First-principles data

| crystal | space group | method | result |
|---|---|---|---|
| ScPtZn11 | C2/m, monoclinic | r²SCAN | average Bader volume of Sc 12.6 Å^3; average Bader volume of Pt 21.1 Å^3; average Bader volume of Zn 14.5 Å^3 |
| SrLa2TiN4 | Cmcm | r2SCAN shifted to the HSE06 gap | calculated absorption onset energy minus bandgap 0.28 eV; optical absorption edge at 10 μm⁻¹ (direct transitions only) 3.07 eV; direct-transition absorption coefficient α(589 nm) 0.00 per μm; limiting efficiency of a 0.5-micrometre-thick solar cell based on the direct absorption spectrum 14.6 % |
| Ti2CuZn | Fm-3m, cubic | r²SCAN | n(Ti 3d) per atom summed over filled states 3.1; occupied Ti 3d band center relative to the Fermi level -1.69 eV; n(Cu 3d) per atom summed over filled states 9.6; occupied Cu 3d band center relative to the Fermi level -3.47 eV; n(Zn 3d) per atom summed over filled states 9.9; occupied Zn 3d band center relative to the Fermi level -7.44 eV |
| HfRh4 | I4/m, tetragonal | r²SCAN | shortest Rh–Rh distance 2.67 Å; minimum Hf–Rh interatomic distance 2.73 Å |
| normal spinel Mg2TiO4 | - | r2SCAN shifted to the HSE06 gap | optical absorption edge at 10 μm⁻¹ (direct transitions only) 6.44 eV; direct-transition absorption coefficient α(589 nm) 0.00 per μm; limiting efficiency of a 0.5-micrometre-thick solar cell based on the direct absorption spectrum 0.0 % |
| Y(OH)Se | P21/m | r2SCAN shifted to the HSE06 gap | optical absorption edge at 1 μm⁻¹ (direct transitions only) 3.88 eV; calculated absorption onset energy minus bandgap 0.81 eV; optical absorption edge at 10 μm⁻¹ (direct transitions only) 4.19 eV; direct-transition absorption coefficient α(589 nm) 0.00 per μm; limiting efficiency of a 0.5-micrometre-thick solar cell based on the direct absorption spectrum 0.1 % |
| C4H32N2O20P4Zn | P-1 | r2SCAN+rVV10 | electron effective mass 0.73 m₀ |
| RaCeN2 | P63/mmc, hexagonal | r²SCAN | mean atomic volume 19.3 Å³ per atom |
| Zr3In | Pm-3m, cubic | r²SCAN | spectral reflectance R(λ) at 450 nm 53 %; spectral reflectance R(λ) at 550 nm 56 %; spectral reflectance R(λ) at 633 nm 56 %; spectral reflectance R(λ) at 650 nm 56 % |
| ScNb3C4 | Cmmm, orthorhombic | r²SCAN | C11 532 GPa; C12 120 GPa; C13 170 GPa; C22 603 GPa; C23 114 GPa; C33 545 GPa |
| PrRh2Sn4 | Pnma, orthorhombic | r²SCAN | Pr 5d partial density of states at the Fermi level per eV per Pr atom 0.42; Rh 4d partial density of states at the Fermi level per eV per Rh atom 0.32; Sn 5s partial density of states at the Fermi level per eV per Sn atom 0.054; Sn 5p partial density of states at the Fermi level per eV per Sn atom 0.18 |
| PtSnTe | P213, cubic | HSE | calculated bandgap 0.25 eV |
| Tl2NpO2Cl4 | C2/m, monoclinic | r2SCAN+U | formation energy relative to the convex hull 40 meV/atom; theoretical density 5.87 g/cc |
| La3MgP2N6 | P-3m1 | r²SCAN | CIELAB lightness L* 54; CIELAB a* -2; color parameter b* -3; CIELAB chroma C* 4 |
| CuWO4 | P-1, triclinic | r²SCAN | VB1–VB2 splitting in the spin channel of the VBM 0.06 eV |
| MnAsO4 | Pnma, orthorhombic | r2SCAN+U | n(Mn 3d) per atom summed over filled states 4.9; mean energy of the filled manganese 3d states measured from the valence band edge -3.40 eV; n(As 4s) per atom summed over filled states 0.5; mean energy of the filled arsenic 4s states measured from the valence band edge -9.16 eV; n(As 4p) per atom summed over filled states 1.2; mean energy of the filled arsenic 4p states measured from the valence band edge -5.39 eV |
| Zr3Zn2Al3 | Cmcm, orthorhombic | r²SCAN | shear elastic modulus 77.1 GPa; elastic modulus 189 GPa; Poisson's ratio 0.23; theoretical density 5.57 g/cc; B 115 GPa; A_U 0.44 |
| KTl2UBr6 | R3 | r2SCAN+U | mean atomic volume 40.2 Å³ per atom |
| NbV3Cr4 | P4/mmm, tetragonal | r²SCAN | DOS at E_F 0.93 per eV per atom |
| ScBe3As3 | R-3, rhombohedral | r²SCAN | electron effective mass 0.53 m₀ |
| ScTi2Ir3 | P4/mmm, tetragonal | r²SCAN | minimum Ti–Ir interatomic distance 2.62 Å; minimum Sc–Ir interatomic distance 2.88 Å |
| ScHfFeCo | P4mm | r²SCAN | mean atomic volume 15.4 Å³ per atom |
| CaLa2Ag2 | P4/mbm, tetragonal | r²SCAN | Ca 3d partial density of states at the Fermi level per eV per Ca atom 0.81; La 5d partial density of states at the Fermi level per eV per La atom 2.06; La 4f partial density of states at the Fermi level per eV per La atom 0.19; Ag 4d partial density of states at the Fermi level per eV per Ag atom 0.053 |
| La2AlVO6 | P21/c, monoclinic | r2SCAN+U | magnetic moment 0.00 μB/atom |
| ZrRhIrIn | I-4m2, tetragonal | r²SCAN | product of resistivity and electron mean free path along the least favourable axis 106 ×10⁻¹⁶ Ω m² |
| Sr5Ti2N6 | P-1, triclinic | r²SCAN | average Bader charge of Sr 1.43 e; average Bader charge of Ti 1.90 e; average Bader charge of N -1.83 e |
| La2ScPd4Al3 | P-4m2, tetragonal | r²SCAN | plasma frequency 3.52 eV; rms band velocity at the Fermi level 3.86 ×10⁵ m/s; bulk resistivity × electron mean free path 16.1 ×10⁻¹⁶ Ω m²; lowest plasma frequency ω_p 2.05 eV; highest plasma frequency ω_p in any direction 4.06 eV; ρ_0λ along the best axis 12.1 ×10⁻¹⁶ Ω m² |
| NaCr3O8 | C2/m, monoclinic | r2SCAN+U | shear elastic modulus 30.7 GPa; elastic modulus 74.9 GPa; Poisson's ratio 0.22; theoretical density 3.24 g/cc; B 36.9 GPa; A_U 1.5 |
| Pd3Sn2Se2 | R-3m, rhombohedral | r²SCAN | real relative permittivity (n² − k²) at 633 nm 2.0; imaginary part of the relative permittivity at 633 nm 23 |
| Cu2C5NH4SCl | Pc, monoclinic | r²SCAN | minimum Cu–Cl interatomic distance 2.25 Å |
| LiAg3F4 | Pmn21, orthorhombic | HSE | calculated E_g^dir 2.35 eV; calculated electronic band gap E_g with SOC included 2.24 eV |
| Cu2PdAsSe4 | I-4, tetragonal | r²SCAN | average Bader volume of Cu 14.9 Å^3; average Bader volume of Pd 21.6 Å^3; average Bader volume of As 20.6 Å^3; average Bader volume of Se 26.2 Å^3 |